DFT results

GaAlB3N5 (space group R3m) by mBJ -> hole mass (harmonic mean over directions) 1.034 m_e
trigonal Pb2 S1 Sn1 Te2 (space group P3m1) by PBEsol (remark: doubtful: the gap is so narrow that the bands may be inverted) -> hole mass (harmonic mean over directions) 0.080 m_e
monoclinic Br1 Cl2 O1 V1 (space group C2/m) by r2SCAN (remark: doubtful) -> hole mass (harmonic mean over directions) 1.309 m_e
orthorhombic Ir3 Li3 Si1 Sn2 Ti3 (space group Imm2) by PBEsol (remark: doubtful) -> hole mass (harmonic mean over directions) 0.842 m_e
trigonal Ag1 I6 La1 Rb2 (space group P-3m1) by r²SCAN+D4 -> hole mass (harmonic mean over directions) 1.148 m_e
monoclinic Ca1 Sn5 Te6 (space group C2/m) by WC -> hole mass (harmonic mean over directions) 0.108 m_e
monoclinic Ca4 Cd1 Sr1 Te6 (space group C2/m) by AM05 -> hole mass (harmonic mean over directions) 0.331 m_e
monoclinic As1 Ba4 Bi1 Hg2 Sb2 (space group Pm) by HSE06 (remark: doubtful) -> hole mass (harmonic mean over directions) 0.301 m_e
tetragonal Bi3 I1 O4 (space group P4/mmm) by r²SCAN+D4 -> hole mass (harmonic mean over directions) 3.081 m_e
Fr4Au4Se3S (space group Imm2) by r2SCAN -> hole mass (harmonic mean over directions) 0.869 m_e, highest zone-centre vibration of the computed cell 324.1 cm⁻¹, energy of mixing from FrAuSe and FrAuS in the Cmcm structure 0.942 meV/atom
orthorhombic Ba1 In2 S2 Se2 (space group Cccm) by LDA -> hole mass (harmonic mean over directions) 0.625 m_e
rhombohedral Ag3 Cs1 K2 Sb2 (space group R-3m) by PBEsol (remark: doubtful) -> hole mass (harmonic mean over directions) 0.431 m_e
monoclinic S5 Sb4 (space group P21) by rVV10 -> hole mass (harmonic mean over directions) 1.042 m_e, shear modulus (Hill average) 5.55 GPa, Young's modulus (Hill average) 14.81 GPa, Poisson's ratio (Hill average) 0.335
cubic Au1 Li1 Mg1 Zr1 (space group F-43m) by AM05+SOC (remark: doubtful: the gap is so narrow that the bands may be inverted) -> hole mass (harmonic mean over directions) 0.412 m_e
orthorhombic Be1 Br2 Cl2 Cu2 (space group Fmm2) by GFN1-xTB (tight binding) (remark: doubtful) -> hole mass (harmonic mean over directions) 3.053 m_e
SrCaAuSb (space group F-43m) by PBEsol -> hole mass (harmonic mean over directions) 0.095 m_e, shear modulus (Hill average) 24.58 GPa, Young's modulus (Hill average) 62.74 GPa, elastic constant C11 93.44 GPa, elastic constant C12 23.34 GPa